First-principles data

| Crystal | Space group | Case | Method | Remark | Result |
|---|---|---|---|---|---|
| PrI2Cl | Cmcm | - | r2SCAN+rVV10 | 4f levels left out | formation energy relative to the convex hull 26 meV per atom; mass density 5.04 g cm⁻³; energy of formation including the spin-orbit interaction -1.995 eV/atom |
| zircon-type scandium vanadate | I41/amd | Zr(Sc) center | r2SCAN with HSE06 band edges | further charges may be stable | PL FWHM (300 K, hole capture, initial charge 0) 0.67 eV |